Calculated properties

## orthorhombic YCeBa₂O₅ (Cmc2₁)
r2SCAN+U results
magnetic moment: 0.00 Bohr magnetons per atom

## hexagonal Bi₂IrZr₃Hf₃ (P6̄2m)
DFT (r2SCAN) results
average interband dielectric loss factor ε″ over the 800–2500 nm band: 31

## rhombohedral Ir₂YbSr₇O₁₂ (R32)
DFT (r2SCAN) results
N_4d(E_F) of Sr in states/(eV·Sr atom): 0.037
N_5d(E_F) of Yb in states/(eV·Yb atom): 0.055
N_4f(E_F) of Yb in states/(eV·Yb atom): 0.095
N_5d(E_F) of Ir in states/(eV·Ir atom): 2.43
N_2p(E_F) of O in states/(eV·O atom): 0.26

## tetragonal SnPd₄Y₂Ge₃ (P4̄m2)
DFT (r2SCAN) results
width of the photon-energy range with hyperbolic dispersion: 0.00 eV
average interband dielectric loss factor ε″ over the 800–2500 nm band: 25